With r2SCAN+rVV10, we obtain for CaPdNiP2 [F222, No. 22] a computed band gap of 0.0 eV.

With HSE, we obtain for Ti4PdAg [Cmmm, No. 65] a computed band gap of 0.0 eV.